{"compound": "tetragonal Mn₈Sn", "space_group": "I4/mmm, tetragonal", "method": "PET-OMat-S (machine-learned potential)", "remark": "without LO-TO splitting", "top optical phonon [cm⁻¹]": 313}
{"compound": "monoclinic Co₃Ni₄Pd", "space_group": "P2/m, monoclinic", "method": "EAM (force field)", "remark": "without LO-TO splitting", "top optical phonon [cm⁻¹]": 298}